Calculated properties

At the PET-OMat-S (machine-learned potential) level, hexagonal La6RhSn2 (P-62m, No. 189) (remark: doubtful: it relaxed to a cell whose proportions differ from the given one's by over 8%) shows an enthalpy of formation of -0.6 eV atom⁻¹.
According to SevenNet-0 (machine-learned potential), monoclinic LaY5As6 (C2/m, No. 12) has an enthalpy of formation of -1.6 eV atom⁻¹.
According to HSE06 hybrid DFT, In4GaP4As (I-4m2) (remark: doubtful: it includes the strain energy of another functional's geometry) has an enthalpy of formation of -0.4 eV atom⁻¹.
According to DFT-LDA, tetragonal LaSnSe (I4/mmm, No. 139) (remark: doubtful: it includes the strain energy of another functional's geometry) has an enthalpy of formation of -1.4 eV atom⁻¹.
According to PET-OMat-S+D3(BJ) (machine-learned potential), triclinic MgCd3HgSeTe4 (P1, No. 1) has an enthalpy of formation of -0.4 eV atom⁻¹.
According to DFT (PBEsol), triclinic In4Sn3O12 (P1, No. 1) has an enthalpy of formation of -1.7 eV atom⁻¹.
At the PET-OMAD-S (machine-learned potential) level, triclinic Nb2Pt2S4Te3Se (P1, No. 1) (remark: doubtful: it includes the strain energy of another functional's geometry) shows an enthalpy of formation of -0.6 eV atom⁻¹.
According to DFT-LDA, orthorhombic Ag2TeS2Se (Cmc2_1, No. 36) (remark: doubtful: it includes the strain energy of another functional's geometry) has an enthalpy of formation of 0.0 eV atom⁻¹.
According to DFT (PBEsol), trigonal La2Pd6In (P-3m1, No. 164) has an enthalpy of formation of -0.7 eV atom⁻¹.
At the BLYP level, tetragonal TiRhCu (I4mm, No. 107) (remark: doubtful: it includes the strain energy of another functional's geometry) shows an enthalpy of formation of -0.5 eV atom⁻¹.
At the HSE06 hybrid DFT level, monoclinic TiMo2Si5Ge (C2, No. 5) shows an enthalpy of formation of -0.5 eV atom⁻¹.
According to PET-OMat-S (machine-learned potential), orthorhombic CaTi2InGa3 (Fmm2, No. 42) has an enthalpy of formation of -0.4 eV atom⁻¹.
According to r²SCAN+D3(BJ), orthorhombic Zr4N4BrClI2 (Fmm2, No. 42) has an enthalpy of formation of -1.9 eV atom⁻¹.
At the r2SCAN meta-GGA level, cubic CsRbV2N4 (F-43m, No. 216) shows an enthalpy of formation of -1.0 eV atom⁻¹.
According to DFT (PBEsol), tetragonal V3Mo2Pd (P4/mmm, No. 123) has an enthalpy of formation of -0.1 eV atom⁻¹.
At the PET-OMAD-S (machine-learned potential) level, monoclinic La2AgGa10 (C2/m, No. 12) shows an enthalpy of formation of -0.4 eV atom⁻¹.
At the r²SCAN+rVV10 level, monoclinic Ni7In3 (C2/m, No. 12) shows an enthalpy of formation of 0.0 eV atom⁻¹.
According to r²SCAN+rVV10, Nb2Ni3Al (P63/mmc) has an enthalpy of formation of -0.3 eV atom⁻¹.
At the r²SCAN+D3(BJ) level, monoclinic ordered MoS1.5Te0.5 (P2/m, No. 10) shows an enthalpy of formation of -0.9 eV atom⁻¹.
According to optB88-vdW, MnNiSe3 (R-3) (remark: not the ground state; doubtful: it includes the strain energy of another functional's geometry) has an enthalpy of formation of -0.3 eV atom⁻¹.
According to MACE-MPA-0 (machine-learned potential), monoclinic La3NOS2 (C2/m, No. 12) has an enthalpy of formation of -2.4 eV atom⁻¹.
At the WC level, tetragonal BeCd2HgTe4 (I-42m, No. 121) (remark: doubtful: it includes the strain energy of another functional's geometry) shows an enthalpy of formation of -0.3 eV atom⁻¹.
According to r2SCAN meta-GGA, monoclinic AgAlSTe (Cc, No. 9) has an enthalpy of formation of -0.6 eV atom⁻¹.
At the r2SCAN meta-GGA level, orthorhombic RaMg2S3 (Immm, No. 71) shows an enthalpy of formation of -1.9 eV atom⁻¹.